Calculated properties

[BEEF-vdW on rev-vdW-DF2 geometries] bare Ta(110), ordered monolayer of the phosphonic acid C6H7O3P (R-PO(OH)2 → RPO3H* + ½ H2, R = phenyl) (remark: not checked against measurements; a small difference, which magnifies errors; at one density or more, a ring has leant over, and binds through its carbons; at one density or more, a proton has passed between the heads, so the equation gives their average form): incremental reaction energy per added molecule (3.72 → 4.35 nm⁻², negative if exothermic) = 0.7 eV
[RPBE-D3//r²SCAN+rVV10] SiMeCl3 adsorbed on bare monoclinic HfO2(-111), coverage 0.76 per nm², reacted: split into SiCH3Cl2 (on Hf and O) and Cl (on Hf), 1 Si-Cl bond opened (remark: not checked against measurements; other products may be lower): adsorption energy with surface reaction, referenced to the gas-phase molecule (exothermic negative) = -2.18 eV
[r²SCAN+rVV10] a-SiO2 capped with 2.1 trimethylsiloxy and 2.1 OH groups per nm², C atom (in C7H6O; bonded to 3 C) of reacted benzaldehyde (turned into C8H9O (with CH3 from the slab, on Si)), θ = 0.69 nm⁻² (remark: one small patch, and a learned potential made the glass; the surface is metastable, as it has a lower form; other products may be lower): smallest bond length d(C–C) = 1.39 angstrom, longest C–C bond length = 1.51 angstrom, height above the topmost non-hydrogen atom of the adsorbate-free surface = 0.1 angstrom
[DD-PBE0 on HSE06 geometries] 4H-silicon carbide [P6_3mc], pair made of Mg at the Si position and Mg at the Si position, 4H polytype, charge -1, spin 3/2, on the hexagonal site of Si and the quasi-cubic site of Si, about C1 symmetry, nucleus: C with 3 Si at 1.82 to 1.84 Å and 1 Mg at 2.09 Å, 3.24 Å from the atom with the most spin: ¹³C Fermi contact term a = 8.07 MHz, ¹³C anisotropic hyperfine parameter b (A∥ = a + 2b) = 3.92 MHz, Voronoi atomic spin population ρ = 0.132 electrons
[r²SCAN on r²SCAN+rVV10 geometries] Si0.5Ge0.5(100) with Si–OH and Ge–H on every dimer, alternating sides along the dimer row, C atom (in C8H25HfN4; bonded to 3 H and N; C-N 1.44 Å; one of 6 alike) of reacted Hf(NMe2)4 (turned into C8H25HfN4 (with H from the slab, on O)), θ = 0.82 nm⁻² (remark: one random arrangement of the alloy; other products may be lower): C Bader charge (ground state) = 0.47 e, net Bader charge of the core-ionized carbon atom, core-hole charge included = -0.74 e, number of electrons gained by the adsorbate on core-hole formation from Bader analysis, which overestimates the charge transfer = 0.11, full span of initial-state C 1s XPS shifts within the set of like atoms (highest − lowest) = 0.21 eV
[DFT-HSE06] HfO2 in the polar orthorhombic Pca2_1 structure with Mg replacing 3.12% of the cations and O vacancies on 1.56% (compensating) and 3.12% (uncompensated) of the O sites, zero stress, single Hf31MgO61 SQS, single domain, axis 1 ∥ long axis, axis 3 ∥ P (fluorite reference) (remark: not checked against measurements): e33 = -1.37 C m⁻², e31 = -1.66 C m⁻², e32 = -1.29 C m⁻², e15 = -0.30 C m⁻², e24 = 0.50 C m⁻²
[HSE06 on r²SCAN geometries] In-Ga-Zn oxide (amorphous, 1:4:1 metal atomic ratio), O atom (bonded to 3 Ga; 2.50 Å from the defect) at interstitial H (charge -1; as H on metal; nearest metals Zn at 1.6 Å, Ga at 1.8 Å, Ga at 2.4 Å, Ga at 2.8 Å and Ga at 2.9 Å) (remark: such values missed their lab check; a learned potential made the glass; usually not the lowest form at this charge; includes a lasting rearrangement of the glass): C_Q (e²qQ/h) of ¹⁷O = 5.03 MHz
[r²SCAN molecular dynamics] clean TiN(100) surface, one impact of a neutral 5 eV O atom, along the surface normal, projectile path 1.08 Å from N at the top and 1.12 Å from Ti 0.2 Å down from the top, 0 K slab, depths from the highest atom of the host, negative above it (remark: the total energy wasn't well conserved; one trajectory, not a mean): kinetic energy of the projectile at t = 1.1 fs = 5.42 eV, kinetic energy of the projectile at t = 8.7 fs = 6.42 eV, kinetic energy of the projectile at t = 15.5 fs = 7.68 eV, kinetic energy of the projectile at t = 23.1 fs = 2.65 eV, kinetic energy of the projectile at t = 24.1 fs = 1.67 eV, kinetic energy of the projectile at t = 34.8 fs = 3.41 eV
[scalar-relativistic r²SCAN] an isolated pair of neutral Ta and Hg atoms, lowest electronic state found, classical scattering by the repulsive part of the potential, by centre-of-mass energy (remark: not checked against measurements): cross section for momentum transfer at an energy of 100 eV = 5.66 Å², cross section for momentum transfer at an energy of 300 eV = 3.73 Å², cross section for momentum transfer at an energy of 1000 eV = 2.23 Å², cross section for momentum transfer at an energy of 3000 eV = 1.31 Å²
[PBEsol on HSE06 geometries] GaN (gallium(III) nitride), pair made of Li at the Ga position and O at the N position, charge +1, spin 1, about C1 symmetry, nucleus: N with 3 Ga at 1.90 to 1.92 Å and 1 Li at 1.94 Å, 3.35 Å from the atom with the most spin: ¹⁴N isotropic hyperfine coupling constant = 2.95 MHz, ¹⁴N anisotropic hyperfine constant b (A∥ = a + 2b) = 2.99 MHz, e²Qq/h (¹⁴N) = -1.07 MHz, Voronoi atomic spin population ρ = 0.141 electrons
[r²SCAN+rVV10] Eu-doped polar orthorhombic ZrO2 (Pca2₁) with Eu on 12.5% of cation sites and charge-compensating vacancies on 3.12% of O sites, zero stress, single Zr28Eu4O62 SQS, single domain, axis 1 ∥ long axis, axis 3 ∥ P (fluorite reference) (remark: not checked against measurements; a more distorted form of the stress-free polar phase is lower): elastic constant C11 = 329 GPa, elastic constant C22 = 359 GPa, elastic constant C33 = 373 GPa, elastic constant C23 = 135 GPa, elastic constant C13 = 121 GPa, elastic constant C12 = 141 GPa
[PBEsol on HSE06 geometries] MgO (magnesia), pair made of Ga at the Mg position and N at the O position, charge +1, spin 1/2, about C2v symmetry, nucleus: Ga with 1 N at 1.99 Å and 5 O at 2.02 to 2.06 Å, part of the defect, 1.99 Å from the atom with the most spin (remark: the isotropic part lacks core polarization): A_iso(⁶⁹Ga) = -104 MHz, axial hyperfine coupling constant b of ⁶⁹Ga (with A∥ = a + 2b) = 0.78 MHz
[binary-encounter-Bethe (BEB) theory on G0W0 levels//ωB97X-D3(BJ)] gaseous Sc(OEt)3, name: triethoxoscandium (remark: not checked against measurements): total electron-impact ionization cross section at 70 eV = 27.3 Å², total electron-impact ionization cross section at 100 eV = 27.0 Å², total electron-impact ionization cross section at 200 eV = 21.8 Å², total electron-impact ionization cross section at 500 eV = 13.0 Å², total electron-impact ionization cross section at 1000 eV = 7.95 Å²
[harmonic transition-state theory on optB88-vdW//rev-vdW-DF2] reaction Co(iPr-dad)2* → Co(iPr-dad)* + iPr-dad* on Co/Si-terminated CoSi(100) precovered with 15.4 Si per nm², 1.56 nm² cell, iPr-dad: 1,4-diisopropyl-1,4-diazabutadiene (remark: the same calculation in rev-vdW-DF2 missed its lab check on clean surfaces' barriers; the surface itself rearranges; the layer rearranges into a higher form than its reference, and a lower one may exist; an adsorbed state may be short-lived; the barrier may be far too high, as the path may not begin at the reactant's lowest pose; the layer is metastable; only an estimate, as no saddle converged): base-10 logarithm of the per-site reverse rate constant in s⁻¹ at 300 °C and unit coverages = -14.4
[ωB97M-V/SMD//B3LYP-D4] Si(OH)-Si bond at a vertex of a ten-atom silicon cage with H caps, as on Si(111), under aqueous H2O2/HCl oxidation, 3 additional explicit water molecules, 1 M preassociated etchant, stepwise oxidation (remark: this method missed its lab check): G(reactant complex) − G(separated reactants) at 25 °C = 20.3 kJ mol⁻¹, free energy of TS1 (Si–O formation with H transfer) relative to the isolated reactants at 25 °C = 92.9 kJ mol⁻¹, relative Gibbs energy of the intermediate adduct (25 °C, separated reactants taken as zero) = 85.6 kJ mol⁻¹, Gibbs free energy of TS2 (Si–O formation, Si–Si and O–O cleavage, H transfer) relative to the separated reactants at 25 °C = 113.0 kJ mol⁻¹, Gibbs free energy of the product complex relative to the separated reactants at 25 °C = -489.6 kJ mol⁻¹
[DFT-PBEsol] zinc-blende GaP [F-43m], interstitial Au, in the lowest form on its migration path (remark: a rival form or path lies close; not checked against measurements): relaxation volume of the defect with charge -1, electron chemical potential at the VBM = 21.0 Å³, ΔV_rel (q = -1, EF = EC) = 24.4 Å³
[r²SCAN ΔSCF on r²SCAN+rVV10 geometries] clean InAs(110), surface As atom (bonded to 3 In, and to In of the adsorbate; 0.3 Å below the adsorbate-free surface's top heavy atom) beside the adsorbed product of the step InMe3 → InMe2* + Me*, θ = 0.64 nm⁻² (remark: its lab check passed, but had no case like this; its calibration, in a metal, may not carry over; the product may have lower forms): binding energy Eb of the arsenic 3d5/2 level with respect to the vacuum level of the surface without adsorbates (calibrated to one measured line) = 45.48 eV
[optB88-vdW//rev-vdW-DF2] dissociation of adsorbed (CH3)3CNH2 into adsorbed CH3C(CH2)(CH3)NH2 and H on Mo(110) with 1.7 preadsorbed ethylbenzene molecules per nm², 1.75 nm² cell, PhEt: ethylbenzene (remark: the same calculation in rev-vdW-DF2 missed its lab check on clean surfaces' barriers; the layer rearranges into a higher form than its reference, and a lower one may exist; the search may have missed a lower arrangement of the layer; any barrier to entering the layer is left out): saddle-point energy with respect to the gaseous reactant = -0.29 eV
[DFT-HSE06] HfZrO4 [Pc], Al on Hf's site next to Al on Zr's site, polar orthorhombic phase, Hf and Zr in alternate (001) planes, charge -1, spin 1/2, about C1 symmetry, nucleus: Zr with 7 O at 2.01 to 2.40 Å, 2.4 Å from the atom with the most spin (remark: this charge is never the stable one; the isotropic part is numerically unsure by about 3 MHz; the isotropic part lacks core polarization): ⁹¹Zr principal hyperfine coupling constant of smallest magnitude = 5.11 MHz, A(⁹¹Zr) principal value (middle in magnitude) = 5.73 MHz, A(⁹¹Zr) principal value (largest in magnitude) = 6.10 MHz
[harmonic transition-state theory on RPBE//rev-vdW-DF2] bond-breaking step CH3CH2I* → CH3CHI* + H* on iodine-precovered ruthenium (0001), 4.9 I nm⁻², simulation cell of 1.02 nm² in the surface plane: base-10 logarithm of the per-site reverse rate constant in s⁻¹ at 300 °C and unit coverages = 8.3
[HSE06 on r²SCAN geometries] F-43m InAs host with aluminum incorporated at 3.12% of the indium lattice positions (5.6×10²⁰ cm⁻³), regular array of uncharged dopant atoms, r2SCAN+rVV10-optimized cell of the undoped host, spin-orbit effects omitted (remark: not checked against measurements): doped-to-undoped conduction band velocity ratio at the filling level for one electron per dopant, corrected for supercell band folding = 0.99, spectral weight of the unfolded conduction band at the level corresponding to one electron per dopant = 99 %, Al character of the conduction band at the Fermi level corresponding to one electron per dopant = 1.0 %, projected weight of the undoped conduction band on the atom to be replaced, at the level one electron per dopant would reach = 1.9 %
[r²SCAN on r²SCAN+rVV10 geometries] glassy GeSe2, reaction Ge-Se + H2S → Ge-SH + H-Se of one molecule with one Ge-Se bond, search over bonds of this kind, lowest result (remark: barely checked against measurements; a learned potential made the glass; probably about 0.2 eV too low, to judge by coupled cluster on molecules; the attacked bond doesn't fully break): energy of the transition state with respect to the separated reactants (free molecule and glass) = 0.70 eV
[r²SCAN+rVV10] Sn single atom + 2 V_S2 (adjacent columns) in free-standing 1H-MoS2 monolayer, at the relaxed adatom position: distance of closest approach between Sn and S atoms = 2.84 angstrom
[DFT-HSE06] threefold-coordinated Si atom bonded to two Si and one O, close to the HfO2/Si(001) interface, 0.6 Å into the Si from interface 2, the lower (001) face of Si against HfO2, total charge 0, reaction: Si• + H2O → Si-OH + H (remark: one path at one site in one model; the released atom ends up bonded, not free; an end point may not be fully relaxed; more than one step, with one saddle converged; not checked against measurements): reverse energy barrier = 1.34 eV
[PBEsol ΔSCF on r²SCAN+rVV10 geometries] bare, unpassivated (001) surface of the C54 polymorph of TiSi2, surface Si atom (bonded to 2 Si and 4 Ti, and to Si of the adsorbate; 0.1 Å below the adsorbate-free surface's top heavy atom; one of 2 alike) beside reacted SiCl2 (split into Si (on Si and Ti) and 2 × Cl (on Ti)), θ = 0.64 nm⁻² (remark: its lab check passed, but had no case like this; the thin slab distorts; the surface is metastable, as it has a lower form; other products may be lower): binding energy of the Si 2p3/2 photoemission line (zero at the Fermi level, calibrated using one measured line) = 99.24 eV, binding energy offset of the silicon 2p3/2 photoemission peak from the substrate's own peak = 0.08 eV
[r²SCAN molecular dynamics] Br/Si(100)-(2×1) (two Br per dimer, one on each atom), one impact of a neutral 25 eV Br atom, normal-incidence trajectory, lateral offset 0.93 Å from Br (2.1 Å above top) and 0.70 Å from Si (at top), T = 0 K, depths from the top host atom (positive into the slab) (remark: one trajectory, not a mean): ΔE_pot at 577.8 fs = 9.18 eV, ΔE_pot at 661.8 fs = 8.09 eV
[RPBE on rescaled rev-vdW-DF2 geometries] Si/Ti-terminated Ti5Si3(0001) with one outermost Si atom replaced by Pt (remark: the same calculation in rev-vdW-DF2 missed its lab check on pure metals): reaction energy ΔE for host + Pt(s) → Pt-substituted host + Si(s) = 0.13 eV, impurity segregation energy, E(this site) − E(same site type 5.1 Å deep) = -0.29 eV
[r²SCAN with a full core hole] amorphous InGaZnO4 quenched at 3 K/ps, O atom (neighbours Ga at 1.79 Å (which has 4 O), In at 2.08 Å (6 O), In at 2.19 Å (6 O)), undefected host, quenched structure no. 7, broadening width 1 eV, energies corrected to reproduce the experimental peak in ZnO (remark: such values missed their lab check; a learned potential made the glass): O K-edge absorption onset at a cross section of 0.25 Mb = 532.00 eV, O K-edge XAS centroid (528–548 eV) = 538.79 eV, E_peak (O K-edge XAS, peak 1 of 3) = 533.3 eV, photon energy of O K-edge absorption peak 2 of 3 = 535.6 eV, energy of the 3rd of 3 peaks in the O K-edge XAS spectrum = 547.0 eV
[detailed balance with unit sticking on rev-vdW-DF2] AlH2(Me-amd) adsorbed on Al-terminated RuAl(100), Me-amd: N,N'-dimethylacetamidinate (remark: this method missed its lab check on binding energies): log10 of the desorption rate constant in s⁻¹ at 300 °C = -1.4, log10 of the desorption rate constant in s⁻¹ at 400 °C = 1.7
[HSE06 ΔSCF on r²SCAN+rVV10 geometries] hydroxylated alpha-phase Al2O3 (0001) with 15.3 × 10¹⁴ bridging OH groups per cm², C atom (in a molecule with no bond to the surface; bonded to 3 H and N; one of 4 alike) of intact adsorbed SiMe2(NMe2)2, θ = 0.73 nm⁻² (remark: not checked against measurements): change in C 1s binding energy from that of C bonded to one N and 3 H in bis(dimethylamino)dimethylsilane vapour = -0.78 eV
[PBE0-D3(BJ)/SMD//B3LYP-D4] aqueous-phase Si–F bond cleavage by H2O in a Si(SiH3)3–F cluster representing silicon after halogen etching, in neat water with 6 additional explicit waters, associative route (remark: this method missed its lab check): relative Gibbs energy of the intermediate adduct (25 °C, separated reactants taken as zero) = 55.0 kJ mol⁻¹
[DD-r²SCAN] cubic zinc sulphide, pair made of Ag at the Zn position and Cl at the S position, global-minimum configuration found for each charge state (remark: not checked against measurements): relaxation volume of the defect with charge +1, electron chemical potential at the VBM = 13.6 Å³, ΔV_rel (q = +1, EF = EC) = 23.5 Å³, minimum dE_f/dε over defect orientations for biaxial tensile strain in the (001) plane, q = +1, EF at the VBM = -91 meV/%, (dE_f/dε_∥)_max over orientations, (001) biaxial strain, tension positive, q = +1, EF = E_VBM = -36 meV/%, strain derivative of the defect formation energy for uniaxial stress along [110] (tensile strain positive), charge state +1, EF at the VBM, minimum over defect orientations = -64 meV/%, max. dE_f/dε over orientations (uniaxial stress ∥ [110], tensile ε > 0, q = +1, EF = E_VBM) = -4 meV/%